Formula  Symmetry  Functional  Result
monoclinic Pt₄AuIn  #11  DFT (r2SCAN)  principal EFG component Vzz at the In site -3.88 ×10²¹ V/m²; quadrupole asymmetry parameter for indium 0.26; magnitude of e²qQ/h at the In site 72.4 MHz; frequency of the uppermost In NQR line 12.0 MHz
tetragonal BaGa₃Al₄  #123  DFT (r2SCAN)  optical absorption per unit volume of a small spherical particle in water between 400 and 700 nm 8.6 μm²/μm³; optical absorption per unit volume of a small spherical particle in water between 700 and 1350 nm 2.5 μm²/μm³
tetragonal Ti₃VRu₂  #123  DFT (r2SCAN)  R at λ = 450 nm 56 %; R at λ = 550 nm 58 %; R at λ = 633 nm 57 %; R at λ = 650 nm 56 %
orthorhombic Pt₂Sn  #62  DFT (r2SCAN)  closest Pt–Sn contact distance 2.67 Å
Cs2CdSnO4  I-4  DFT (r2SCAN)  principal EFG component Vzz at the Cd site 7.53 ×10²¹ V/m²; quadrupole asymmetry parameter for cadmium 0.00; principal EFG component Vzz at the Sn site 4.47 ×10²¹ V/m²; quadrupole asymmetry parameter for tin 0.00; principal EFG component Vzz at the O site 9.22 ×10²¹ V/m²; quadrupole asymmetry parameter for oxygen 0.25
rhombohedral ScCuAu₄Al₂  #166  DFT (r2SCAN)  imaginary part of the dielectric constant due to interband transitions at 0.5 eV 108; imaginary part of the dielectric constant due to interband transitions at 0.75 eV 73; imaginary part of the dielectric constant due to interband transitions at 1 eV 48; imaginary part of the dielectric constant due to interband transitions at 1.25 eV 24; imaginary part of the dielectric constant due to interband transitions at 1.5 eV 16; imaginary part of the dielectric constant due to interband transitions at 2 eV 11
monoclinic Rb₂Tl₂Te₂S  #12  r²SCAN+rVV10  imaginary part of the dielectric constant due to interband transitions at 0.5 eV 11; imaginary part of the dielectric constant due to interband transitions at 0.75 eV 11; imaginary part of the dielectric constant due to interband transitions at 1 eV 13; imaginary part of the dielectric constant due to interband transitions at 1.25 eV 14; imaginary part of the dielectric constant due to interband transitions at 1.5 eV 6.2; imaginary part of the dielectric constant due to interband transitions at 2 eV 3.7
monoclinic SrCuTaS₄  #11  r²SCAN+rVV10 shifted to the HSE06 gap  index of refraction along b at a wavelength of 589 nm 2.39; refractive index at 4° from [001] at a wavelength of 589 nm 2.46; n (λ = 589 nm, E nearly ⊥ bc) 2.74